| formula | symmetry | method | mass density [g/cm3] | decomposition energy (negative if stable) [meV atom⁻¹] | measured |
|---|---|---|---|---|---|
| GeTeSe | P21/m | HSE06+D3 | 6.19 | 71 | GeTeSe (β): density = 5.2 g/cm³ (after shock compression) |